{"compound": "BiTiO3", "space_group": "Pm-3m, cubic", "method": "DFT (PBEsol)", "average volume per atom [Å3/atom]": 12}
{"compound": "η2-AlCu", "space_group": "C2/m", "system": "started as P-1", "observed": "formation enthalpy -9.8 kcal/mol, or -0.212 eV/atom (298 K)", "method": "DFT (PBE)", "formation energy from the elements [eV atom⁻¹]": -0.2}
{"compound": "Pb2ZrSnO6", "space_group": "Amm2, orthorhombic", "method": "DFT (r2SCAN)", "computed minimum direct energy gap [eV]": 2.677}
{"compound": "breithauptite (nickel antimonide)", "space_group": "P63/mmc, hexagonal", "system": "(0001) plane strained biaxially by -1%", "observed": "unstrained NiSb (P63/mmc): density 8.75 g/cm³ (300 K); unstrained NiSb (breithauptite, niccolite type, P63/mmc): a = 3.942, c = 5.155 Å (298 K, X-ray diffraction)", "method": "DFT (r2SCAN)", "unit-cell parameter a [angstrom]": 3.887, "cell parameter along the c axis [angstrom]": 5.174, "volumetric mass density [g/cm^3]": 8.854, "mean nearest-neighbor separation [angstrom]": 2.588, "minimum distance from Ni to its nearest neighbors [angstrom]": 2.587, "maximum distance from Ni to its first-shell neighbors [angstrom]": 2.590}
{"compound": "FePtNi2", "space_group": "P-6m2, hexagonal", "method": "DFT (LDA)", "mean density of states in a window of roughly ±0.2 eV centred on EF [states/eV per atom]": 1.066, "average Fermi velocity [10⁵ m/s]": 2.947, "spin polarization P close to the Fermi level [%]": -57.75, "maximum site-projected spin moment [μ_B]": 2.574}
{"compound": "GaB3N3P", "space_group": "P3m1", "method": "PET-OMAD-S+D3(BJ) (machine-learned potential)", "remark": "without LO-TO splitting", "highest optical phonon frequency at Γ [1/cm]": 1019}
{"compound": "TaNb3", "space_group": "Fm-3m", "method": "DFT (PBE)", "average volume per atom [Å3/atom]": 18}
{"compound": "WGe2 (tungsten digermanide)", "space_group": "I4/mmm, tetragonal", "system": "(100) plane strained biaxially by +1%", "method": "DFT (PBEsol)", "remark": "without LO-TO splitting", "highest optical phonon frequency at Γ [1/cm]": 262}